{"compound": "reaction Ru(dmpd)2* + O* → Ru(dmpd)* + CH3C(CH2)CHC(CH2)(CH3)O* on Ru(10-15) precovered with 5.9 O per nm²", "system": "1.69 nm² cell, dmpd: 2,4-dimethylpentadienyl", "method": "optB88-vdW//rev-vdW-DF2", "remark": "the same calculation in rev-vdW-DF2 missed its lab check on clean surfaces' barriers; the layer rearranges into a higher form than its reference, and a lower one may exist; the search may have missed a lower arrangement of the layer; DFT didn't follow the whole path; it binds differently on the clean surface; the clean surface's cell may differ in width; the clean surface's value is doubtful", "E_TS(covered) − E_TS(clean), both relative to the gas phase [eV]": 1.29}
{"compound": "transition state in the aqueous oxidation of the Ge-H bond of GeH2(GeH3)-H (a cluster model of germanium) by H2O2 with F⁻", "system": "3 further explicit waters, etchant at 1 mol/L, its parts already together, one-step oxidation; at this point: Ge-O forms, H-O forms, Ge-H breaks, O-O breaks and H transfer", "method": "B3LYP-D4/C-PCM", "d(Ge–H) for the bond to the leaving group [Å]": 1.670, "absolute value of the imaginary frequency [cm-1]": 850, "bond-forming Ge–O distance [Å]": 2.935, "bond angle between the attacking and departing groups [degrees]": 8}